DFT results

| Crystal | Symmetry | Case | Method | Remark | Result |
|---|---|---|---|---|---|
| near-interface V_Mo in a-SiO2/1L MoS2 | - | 3.1 Å into the monolayer MoS2 from interface 2, at a site bonded to 6 S, Fermi level at the VBM of monolayer MoS2, against bcc Mo | HISS | one site in one model; a hybrid's energy for a metal is a doubtful reference; not checked against measurements | defect formation energy E_f for q = -2 10.29 eV |
| the reaction Co(CH2CHCH2)(CO)3* → Co(CH2CHCH)(CO)3* + H* on Si-terminated CoSi2(111) precovered with 6.1 Co per nm² | - | 1.49 nm² cell | harmonic transition-state theory on RPBE//rev-vdW-DF2 | a bond is so stretched that an adsorbate may be little more than its pieces; may be too fast, as any rise to the separated fragments isn't counted; further bonds break past the saddle | log10 of the forward rate constant in s⁻¹ at 200 °C -0.8; log10 of the forward rate constant in s⁻¹ at 300 °C 1.6; log10 of the forward rate constant in s⁻¹ at 400 °C 3.4 |
| Ga-Zn-O in the amorphous phase (Ga:Zn at. ratio 1:2) | - | Zn atom (neighbours O at 1.95, 1.98 and 2.03 Å; H at 1.63 Å; nearest metal Zn at 3.07 Å; 1.63 Å from the defect) at an O vacancy holding one H (charge -1; as H on metal; the missing O was bonded to 1 Ga and 3 Zn; nearest metals Zn at 1.8 Å, Zn at 1.9 Å, Ga at 2.3 Å, Zn at 2.4 Å and Zn at 3.3 Å) | r²SCAN | not checked against measurements; a learned potential made the glass; metals trap two of the electrons, and in HSE06 such forms are almost never as stable as charge +1; includes a lasting rearrangement of the glass; without the cell's charged background, about 0.2 eV higher per unit of positive charge; with the core hole its sign may differ | Zn 1s binding energy shift in the initial-state approximation, relative to the Zn mean in the pristine film 0.29 eV; Zn 1s binding energy shift without final-state effects, relative to the same atom in the absence of the defect 0.32 eV |
| O vacancy with one H inside, in amorphous InYO (cation ratio In:Y = 5:1) | - | avg. over sites | HISS | a learned potential made the glass; not checked against measurements; in r2SCAN it would probably ionise first at some sites | min. single-hop energy barrier for hydroxyl formation from H bound to metal, charge state +1 1.33 eV; smallest activation energy for an elementary H jump between metal cations, charge state +1 1.39 eV |
| gaseous Sb(OH)(OiPr)2⁻ | - | doublet, anion of: hydroxodiisopropoxoantimony | ωB97X-D3(BJ) | - | min. Sb-O distance (centre to ligand) 1.993 Å; longest centre–ligand distance r_max(Sb–O) 2.197 Å; smallest O–Sb–O bond angle 77 °; maximum O-Sb-O angle 163 ° |
| a-HfO2/a-Al2O3 interface with a nearby oxygen vacancy | - | 4.1 Å into the amorphous HfO2 from interface 1, site bonded to 3 Hf, EF at the VBM of amorphous HfO2, vs. O2 molecules | r²SCAN | one site in one model; not converged with the cell's size; a lower structure may be missing; not checked against measurements | defect formation energy E_f for q = +2 1.79 eV |
| zinc-blende SiGe | F-43m | Au on Si's site, an ordered alloy, net spin 0 μB at charge -1 and 1 μB at charge -2 | HISS | the spin is unsure; the same atoms are lower as another defect; such barriers missed their lab check, and real ones can be far lower | classical electron-capture energy barrier from the crossing of the configuration-coordinate curves, initial charge -1 0.03 eV; Marcus electron-capture barrier, q = -1 0.03 eV; Marcus-theory energy barrier to hole capture, initial charge -2 2.22 eV |
| magnesium oxide | Fm-3m, no. 225 | cleavage fracture on (111) planes, interlayer spacing 1.21 Å at the cut, O termination on one face and Mg on the other | r²SCAN | not checked against measurements; may depend on the slab's thickness | Griffith work of fracture after relaxation in a 1×1 in-plane cell (both fracture surfaces together) 11.73 J/m²; ideal work of separation W_sep to create two unrelaxed surfaces 12.51 J/m²; rigid W_sep per broken bond 1.98 eV |
| wurtzite GaN | P63mc | B on Ga's site next to interstitial N, charge +3, atom: N with 2 N at 1.32 Å and 1 B at 1.47 Å, part of the defect | r²SCAN | - | net Bader charge on N in the ground state -0.49 e |
| MoO2Br2 on Si-terminated Mo3Si(110) with 16.3 O atoms per nm² preadsorbed | - | lateral cell area: 1.35 nm² | rev-vdW-DF2 | this method missed its lab check on clean surfaces; the surface itself rearranges; the layer rearranges into a lower form than its reference; it may split as it lands; the layer has a lower arrangement that the search missed; the search may have missed a lower arrangement of the layer; may include a further rebuilding of the surface | adsorption energy ΔE_ads (exothermic negative) -2.62 eV |
| AlN | P63mc | interstitial H at the threading screw (c-type) dislocation, Burgers vector [0001], line along [0001], lowest core structure found, one defect per 10.0 Å of line | r²SCAN | not checked against measurements | +1/-1 charge-state transition energy at the dislocation core, referenced to the bulk valence band edge 2.56 eV; +1/-1 charge-state transition energy in the bulk crystal, away from the dislocation, referenced to the bulk valence band edge 2.61 eV |
| rhombohedral LAO | - | Al vacancy defect (VAl), M_tot = 3 μ_B at q = +2, M_tot = 2 μ_B at q = +1 | HISS | the same atoms are lower as another defect; the spin is unsure; such values missed their lab check | full width at half maximum of the emission band at 0 K for electron capture at charge +2 0.57 eV |
| extra Sr atom in porous organosilicate dielectric (SiCOH) with 2 CH3 : 3 Si | - | total charge +1, EF halfway between the band edges, sample mean over cells with the metal at each cell's lowest-energy site | r²SCAN | not checked against measurements; the glass is a bond-switching model | solution energy with bulk strontium as the reference state -0.39 eV; solution energy relative to a free strontium atom -2.22 eV |
| the reaction CH3OH* → CH2OH* + H* on Ru(10-15) precovered with 1.8 (Cp) per nm² | - | 1.69 nm² cell | harmonic transition-state theory on r2SCAN+rVV10//rev-vdW-DF2 | the same calculation in rev-vdW-DF2 missed its lab check on clean surfaces' barriers; the barrier may be too high, as the path starts above the reactants' lowest state; any barrier to entering the layer is left out | base-10 logarithm of the reaction probability per incident gas molecule at 300 °C, if not blocked by the layer -0.7 |
| InAlP2 | P-4m2 | K on In's site | r²SCAN | - | Bader charge on K for defect charge state q = +1 0.76 e; Bader charge on K for defect charge state q = -1 0.73 e; Bader charge on K for defect charge state q = -2 0.71 e |
| Se-site-doped 2H-MoSe2 (P63/mmc) with an atomic ratio P/(Se + P) of 1% (3.2×10²⁰ cm⁻³) | - | bulk layered solid, periodic dopant array in the neutral charge state, lattice constrained to that of the undoped solid (r2SCAN+rVV10) | r2SCAN+rVV10 | not checked against measurements | mean stress-free linear lattice strain -0.100 %; relative change in lattice parameter c on relaxing the cell -0.407 %; in-plane lattice strain (⊥ c) on relaxing the cell 0.053 %; relative change in lattice parameter per unit dopant concentration -3.10 Å^3; computed band gap change due to dopant-induced lattice strain alone -0.021 eV |